First-principles data

Al1 Ni1 in Pm-3m, randomly placed Ru atoms on Ni sites, 2.8 per 100 lattice sites, or 6% of the Ni sites / DFT (PBEsol) / density 6.18 g/cc / relative volume difference from the pristine crystal with the same number of sites (uncertain by 0.5 percentage points or more) 1.3 %